First-principles data

r²SCAN+rVV10 run on CoCp2 adsorbed on a free monolayer of WSe2, coverage 0.66 per nm², intact (remark: the gap nearly closes, so it's sensitive to the cell and method) finished: minimum non-bonding separation of adsorbate H from surface Se = 2.97 Å, maximum change in Co–C bond length upon adsorption = -0.074 Å, largest change in C-C bond length on adsorption = 0.033 Å
r²SCAN+rVV10 run on rocksalt-structured GaN with substitutional Fe at a cation fraction of 4.17%, unstressed, disorder represented by a single Ga46Fe2N48 quasirandom cell finished: average volume per cation = 18.69 Å³, total spin magnetic moment per cell, from a ferromagnetic starting configuration = 10 Bohr magnetons